Simulation summary

gas-phase dissociative electron attachment e⁻ + AlH(NMe2)2 → AlH(NMe2) + NMe2⁻ | r2SCAN-D4//ωB97X-D3(BJ) (remark: not checked against measurements) | thermochemical threshold energy at 0 K: 3.18 eV
Si, complex of a Na interstitial defect and substitutional In, charge 0, atom: Na with 9 Si at 2.54 to 2.81 Å and 1 In at 2.59 Å, part of the defect | r2SCAN ΔSCF (remark: such values missed their lab check, which had only other elements; one k-point can split like atoms by about 0.3 eV) | core-level Na 1s binding-energy shift (relative to interstitial Na at charge +1): -0.46 eV | initial-state part of the Na 1s shift (relative to interstitial Na at charge +1): -0.48 eV | final-state (screening) part of the Na 1s shift (relative to interstitial Na at charge +1): 0.02 eV